DFT results

Formula  Symmetry  System  Functional  Remark  Workfunction [eV]  expt.
Heusler NbCo₂Al (110)  Fm3̄m  thickness t = 6.3 Å  hybrid DFT (HSE06)  doubtful  4.4  -
LaSc₂Al₂ (100)  P4/mbm  thickness t = 8.5 Å  GAM  -  3.8  -
Ti₃V  -  (110) film, thickness ≈ 11 Å  DFT (PBEsol)  -  3.4  -
InAlNSb (112̄0)  P3m1  thickness t = 5.8 Å  TM  -  4.7  -
CuAu₅Sn₄  -  (110) film, around 12 angstroms thick, outermost tin swapped out for indium  vdW-DF2  -  4.7  -
MnNi3  P63/mmc  (0001) surface, 4.0 Å film  HISS  doubtful  4.0  -
YbB₁₂ (001)  Fm3̄m  thickness t = 3.7 Å  r2SCAN+SOC  -  6.0  YbB12 (phase not stated): work function 4.2 eV (compact sample, effective value at 1900 K, thermionic emission)
Y₅PdCu₄ (101)  P4/mmm  thickness t = 10.1 Å  DFT (r2SCAN)  -  3.5  -
ZrMoSi (010)  Pnma  thickness t = 7.0 Å  r2SCAN+SOC  -  3.9  -
RuNi (112̄0)  P3m1  thickness t = 5.3 Å  DFT (r2SCAN)  -  4.4  -
Mg3AuAg2  P4/mmm  (101) surface, 9.3 Å film  r2SCAN+rVV10  -  3.7  -
Nb2Pt  I4/mcm  (101) surface, 6.0 Å film  hybrid DFT (HSE06)  -  4.3  -
IrRhAl₄ (010)  C2/m  thickness t = 7.1 Å  DFT (r2SCAN)  -  4.5  -
ScIn2Se4  R-3m  sheet, 1 layer  r2SCAN+D3(BJ)  -  3.9  -
Au₂Cu₂Sn (100)  P4/mbm  thickness t = 3.5 Å  hybrid DFT (HSE06)  doubtful  4.4  -
Ca₂LaRh (110)  Cmcm  thickness t = 11.2 Å  vdW-DF3-opt1  -  3.0  -
Mn₂ZrGe₂ (100)  I4/mmm  thickness t = 3.8 Å  r2SCAN+rVV10  -  4.5  -
LaRhP (112̄0)  P6₃/mmc  thickness t = 8.2 Å  hybrid DFT (HSE06)  -  3.5  -
In₄GaAs₅ (100)  I4̄  thickness t = 4.7 Å  DFT (r2SCAN)  doubtful  4.4  -
ZnInGa  C2/m  (001) surface, 6.0 Å film  rev-vdW-DF2  -  4.2  -
Y₂PtTe  -  (11-20) film, ≈10-Å-thick layer with the outermost Pt substituted by Ir, indices in the ordered crystal's lattice basis  hybrid DFT (HSE06)  -  3.5  -
Pt2B  Pnnm  (010) surface, 8.4 Å film  DFT (r2SCAN)  -  5.0  -
SrZrPI  R3m  (11-20) surface, 4.0 Å film  DFT-LDA  -  3.0  -
NiCu₃ (112̄0)  P6̄m2  thickness t = 7.5 Å  DFT (PBEsol)  -  4.5  -